Simulation summary

| formula | space group | system | method | remark | result |
|---|---|---|---|---|---|
| Sn6CuLa2 (010) | #38 | 8.9 Å slab | r2SCAN | - | DOS within ~0.2 eV of EF 0.441 states/eV per atom |
| Mo5Ta3 (100) | #139 | 9.0 Å slab | r2SCAN | - | work function Φ 4.57 eV |
| Ga3NAsSb | Cm | (010) surface, 7.6 Å film | PBEsol | - | ionization energy 4.96 eV |
| HgTl2SiTe4 | #121 | - | r2SCAN | doubtful: it includes the strain energy of another functional's geometry | formation energy -0.25 eV/atom |
| W2Nb3TaC3 | #156 | - | HSEsol | - | DOS within ~0.4 eV of EF 0.302 states/eV per atom |
| MgSc2Au4In | - | (11-20) film, about 12 Å thick ({110} on the underlying cubic axes), with Sn for the outermost In | HSEsol | - | DOS within ~0.2 eV of EF 0.396 states/eV per atom |
| TiFe4Si3 | #123 | N-on-Si substitution (N_{Si}) (site 3 of 3), 1 of 12 replaced | HSE06 | - | computed largest Eg near the Fermi energy 0.653 eV; computed highest occupied to lowest unoccupied eigenvalue gap 0.000 eV |
| NbZnF6 (11-20) | #149 | 10.0 Å slab | PBEsol | - | work function Φ 4.94 eV |